When a Ga atom (bonded to 4 O at 1.84 to 1.89 Å) in InGaZnO$_{4}$ (amorphous, quench rate = 270 K/ps) (defect-free, quenched sample 8) is calculated with LAK on r²SCAN geometries (remark: such values missed their lab check; a learned potential made the glass), the quadrupole coupling C_Q of ⁷¹Ga is 17.4 MHz.